Simulation summary

tetragonal ordered Ge0.5Si2.5N4 [No. 82] (-0.8% (001) biaxial strain) was studied in LDA (remark: doubtful), where its hole eff. mass (directional harmonic avg.) equals 1.289 m₀.
Within r2SCAN+SOC, tetragonal BaTiO3 [P4mm] (remark: doubtful) is found to have a hole eff. mass (directional harmonic avg.) of 1.229 m₀.
Within PBE, rhombohedral O3 Ru1 Ti1 [No. 161] is found to have a hole eff. mass (directional harmonic avg.) of 0.816 m₀.
Within PBE, 3R-MoSSe [No. 160] (+2% (0001) biaxial strain) is found to have a hole eff. mass (directional harmonic avg.) of 0.669 m₀.